Computed values

The reaction hexyne → C6H10* (in which its C bonds to the surface's O; hexyne = 3-hexyne) on amorphous MoO3, OH coverage 4.1 nm⁻² (native MoOx model) (simulation cell cross-section 1.46 nm²) was studied in r²SCAN+rVV10 (remark: not checked against measurements; one patch of a glass that a learned potential made; the path was followed in a higher electronic state), where its energy of the adsorbed products relative to the separated reactants equals -1.91 eV.